Computed values

At the r2SCAN+rVV10 level, Ti2Sn3 [Cmce, no. 64] shows a width of the hyperbolic range of photon energy of 0.00 eV, a chroma C* of 3, a lightness L* of 78, a redness a* of 0.00, a yellowness b* of 3 and a least plasma energy over polarisations of 1.71 eV. At the DFT (r2SCAN) level, ThMg [Pm-3m] shows a width of the hyperbolic range of photon energy of 0.00 eV, a chroma C* of 1, a lightness L* of 87, a redness a* of 1, a yellowness b* of 0.0 and a least plasma energy over polarisations of 3.76 eV. According to r2SCAN+rVV10, Ta8Tc [I4/mmm] has a width of the hyperbolic range of photon energy of 0.00 eV, a chroma C* of 3, a lightness L* of 75, a redness a* of 1, a yellowness b* of -3 and a least plasma energy over polarisations of 5.38 eV. At the DFT (r2SCAN) level, Mg3Au2In [P-3m1, no. 164] shows a width of the hyperbolic range of photon energy of 0.00 eV, a chroma C* of 4, a lightness L* of 92.7, a redness a* of -1, a yellowness b* of 4 and a least plasma energy over polarisations of 5.82 eV. At the DFT (r2SCAN) level, LuMnSi [Pnma, no. 62] shows a width of the hyperbolic range of photon energy of 0.00 eV, a chroma C* of 3, a lightness L* of 73, a redness a* of -1, a yellowness b* of -3 and a least plasma energy over polarisations of 1.89 eV. At the DFT (r2SCAN) level, CuCrVS4 [Imma, no. 74] shows a width of the hyperbolic range of photon energy of 0.00 eV, a chroma C* of 5, a lightness L* of 63, a redness a* of -2, a yellowness b* of -4 and a least plasma energy over polarisations of 1.32 eV. According to r2SCAN+rVV10, Sc2TiCo5B2 [P4/mbm] has a width of the hyperbolic range of photon energy of 0.00 eV, a chroma C* of 1, a lightness L* of 76, a redness a* of 1, a yellowness b* of -1 and a least plasma energy over polarisations of 1.07 eV. At the DFT (r2SCAN) level, Hf4TiN4 [I4/m] shows a width of the hyperbolic range of photon energy of 0.00 eV, a chroma C* of 6, a lightness L* of 85, a redness a* of -1, a yellowness b* of 6 and a least plasma energy over polarisations of 2.81 eV. According to DFT (r2SCAN), Heusler Co2ZrSn [Fm-3m] has a width of the hyperbolic range of photon energy of 0.00 eV, a chroma C* of 5, a lightness L* of 76.3, a redness a* of 4, a yellowness b* of -2 and a least plasma energy over polarisations of 3.18 eV. At the DFT (r2SCAN) level, HgSbAs [P3m1, no. 156] shows a width of the hyperbolic range of photon energy of 0.00 eV, a chroma C* of 5, a lightness L* of 84, a redness a* of -4, a yellowness b* of -3 and a least plasma energy over polarisations of 4.71 eV. According to DFT (r2SCAN), La3InC [Pm-3m] has a width of the hyperbolic range of photon energy of 0.00 eV, a chroma C* of 6, a lightness L* of 76, a redness a* of 3, a yellowness b* of 5 and a least plasma energy over polarisations of 2.10 eV. At the r2SCAN+rVV10 level, NaIn2Ga [P4/mmm, no. 123] shows a width of the hyperbolic range of photon energy of 0.00 eV, a chroma C* of 1, a lightness L* of 95, a redness a* of 0.00, a yellowness b* of 1 and a least plasma energy over polarisations of 8.79 eV. At the DFT (r2SCAN) level, YTiSi [P4/nmm] shows a width of the hyperbolic range of photon energy of 0.00 eV, a chroma C* of 5, a lightness L* of 74, a redness a* of 2, a yellowness b* of -4 and a least plasma energy over polarisations of 1.80 eV. At the DFT (r2SCAN) level, Mg3TiNi2 [Fd-3m, no. 227] shows a width of the hyperbolic range of photon energy of 0.00 eV, a chroma C* of 5, a lightness L* of 82.5, a redness a* of -3, a yellowness b* of -3 and a least plasma energy over polarisations of 2.67 eV. At the DFT (r2SCAN) level, SrPtO3 [Pm-3m] shows a width of the hyperbolic range of photon energy of 0.00 eV, a chroma C* of 40, a lightness L* of 62.2, a redness a* of 17, a yellowness b* of 36 and a least plasma energy over polarisations of 4.28 eV. At the r2SCAN+rVV10 level, Na12LiTl6 [R-3, no. 148] shows a width of the hyperbolic range of photon energy of 0.00 eV, a chroma C* of 0.0, a lightness L* of 84, a redness a* of 0.00, a yellowness b* of 0.0 and a least plasma energy over polarisations of 2.30 eV.